Computed values

- Ge$_{2}$N$_{2}$O (space group Cmc2$_{1}$): AM05 electron effective mass 0.32 m0
- Pb$_{2}$NbSnO$_{6}$ (space group Pmm2): DFT-PBE V/N 16.4 A^3/atom
- zinc-blende AlP (space group F-43m): DFT-r2SCAN V/N 20.5 A^3/atom
- Sb2S2Te (space group I4/mmm), at 6 GPa: DFT-PBE (remark: doubtful) density of states N(E) averaged over approximately E$_{F}$ ± 0.2 eV 0.111 states/eV per atom
- ZrGe$_{2}$SiO$_{8}$ (space group C2): PET-OMat-S (machine-learned potential) V/N 17.9 A^3/atom
- CaCu5 (space group P6/mmm): DFT-PBE E$_{form}$ -0.13 eV per atom
- Sc5Al3N8 (space group P2/m), Pm order with 46% unlike pairs: optB88-vdW (remark: doubtful: it includes the strain energy of another functional's geometry) E − E(Pm order, 33% unlike pairs) 5.339 meV atom⁻¹
- K2OsBr6 (space group Fm-3m), -2% uniaxial strain along [001]: DFT-PBEsol net spin moment 0.22 Bohr magnetons per atom
- L10 FePd (space group P4/mmm): DFT-PBE E$_{form}$ -0.06 eV per atom
- Hg₂PBr (space group P3m1), lattice fixed to that of Hg₂AsBr: DFT-PBEsol density of states N(E) averaged over approximately E$_{F}$ ± 0.2 eV 0.301 states/eV per atom, average Fermi velocity 5.794 10⁵ m/s
- Li$_{6}$CdCl$_{8}$ (space group Fm$\bar{3}$m): PET-MAD-S 1.6 (machine-learned potential) E$_{form}$ -1.94 eV per atom
- rhombohedral aluminium carbide, (11$\bar{2}$0)-plane biaxial strain: +1.5%: DFT-PBEsol length of lattice vector a 3.370 Å, unit-cell parameter c 25.36 Å, volumetric mass density 2.908 g/cm³, mean nearest-neighbour distance 1.980 Å, minimum first-shell coordination distance d$_{min}$ of C 1.942 Å, first-shell C bond distance (max.) 2.214 Å [experiment: unstrained Al4C3 (D71, R-3m): a = 3.33, c = 24.94 Å, density 2.95 g/cm³]